| Crystal | Symmetry | Functional | Result |
|---|---|---|---|
| TaV2Mn | Immm | RPA@r2SCAN | enthalpy of formation -0.13 eV atom⁻¹ |
| Nb3VCN3 | P3m1 | r2SCAN | calculated band-gap energy 0.00 eV |